Computed values

the (11-20) GaAlNP surface [R3m, rhombohedral] (film thickness 7.1 Å) was studied in WC, where its E_vac − E_VBM equals 5.43 eV.
Within GGA-PBEsol, the (110) cubic gallium arsenide surface (film thickness 12.1 Å) is found to have an E_vac − E_VBM of 4.94 eV. In the lab, it shows an ionisation energy of 5.4 eV (single crystal, (110) face, cleaved surface, photoelectric yield spectra).
Within LDA, the (101) TlSe-type thallium indium ditelluride surface (film thickness 10.7 Å) is found to have an E_vac − E_VBM of 4.80 eV.
A film, in (100) orientation, of alumina (roughly 12 Å in thickness, outermost Al sites occupied by Ga) was studied in GGA-PBEsol, where its E_vac − E_VBM equals 7.18 eV.
Within HSE06, the (100) surface of Al5P2As3 [I-4m2] (5.9 Å film) is found to have an E_vac − E_VBM of 5.86 eV.
The (110) surface of C [Fd-3m] (12.6 Å film, hydrogen-capped) was studied in rSCAN, where its E_vac − E_VBM equals 3.12 eV.
A two-dimensional crystal of W4Se7S was studied in GGA-PBE (remark: doubtful), where its E_vac − E_VBM equals 5.07 eV.
Within HSE06@PBE, a (001)-oriented surface of low cristobalite (silica) (film thickness 5.3 Å) is found to have an E_vac − E_VBM of 9.35 eV. When SiO2 (amorphous) is measured, the ionisation energy is 9.4 eV.
the (11-20) GeSi3 surface [R3m, rhombohedral] (5.8-Å-thick slab passivated with hydrogen) was studied in AM05, where its E_vac − E_VBM equals 4.67 eV.
Within GGA-PBEsol, the (11-20) surface of Sc3AlN4 [R-3m] (7.7 Å film) is found to have an E_vac − E_VBM of 3.38 eV.
A neutral Se vacancy in a sheet of GaSe (under -0.8% of biaxial strain in its plane, 36-atom cell) was studied in HSE06@PBE (remark: doubtful), where its E_vac − E_VBM equals 5.88 eV.
the (010) GaAlAs2 surface [Cm, monoclinic] (film thickness 4.0 Å) was studied in r²SCAN, where its E_vac − E_VBM equals 5.86 eV.